{"compound": "InGaZnO4", "space_group": "P2/m", "system": "Li on Zn's site next to Si on Ga's site, Ga and Zn ordered in rows, charge +1, spin 1/2, about C1 symmetry, nucleus: Ga with 5 O at 1.87 to 2.08 Å, 1.92 Å from the atom with the most spin", "method": "PBEsol on HSE06 geometries", "⁶⁹Ga nuclear quadrupole coupling eQV_zz/h [MHz]": 7.40, "net spin within the atom's Voronoi cell [electrons]": -0.008}